formula; symmetry; case; method; remark; result
ZnSn2PbO4; I4mm; -; DFT (r2SCAN); doubtful: it includes the strain energy of another functional's geometry; enthalpy of formation -1.4 eV per atom
SiGe; P-3m1; -2.4% biaxial strain in the (0001) plane; DFT (PBEsol); -; lattice strain Δd/d0 of the (0001) planes 0.894 %